ωB97X-D3(BJ) predicts that the activated complex in the gas-phase abstraction reaction of RuCl4 with atomic hydrogen that yields RuCl3 and HCl (on the doublet potential energy surface) has an imaginary frequency magnitude of 274 cm-1, an additional inter-reactant Ru–H bond distance of 1.56 angstrom, a Mayer bond order of the additional Ru–H bond between the two reactants of 0.78, a Hirshfeld fragment charge (first reactant) of -0.05 e and an excess of spin-up over spin-down electrons on the first reactant's atoms of 1.02.
ωB97X-D3(BJ) gives the transition state for formation of Rh(SiH3)Cl2 and HCl from RhCl3 and SiH4 by homogeneous vapor-phase silylation (reaction path with spin multiplicity 3) an imaginary frequency magnitude of 474 cm-1, an additional inter-reactant Rh–H bond distance of 1.54 angstrom, a Mayer bond order of the additional Rh–H bond between the two reactants of 0.62, an additional inter-reactant Cl–Si bond distance of 2.91 angstrom, a Mayer bond order of the additional Cl–Si bond between the two reactants of 0.12 and a Hirshfeld fragment charge (first reactant) of -0.14 e.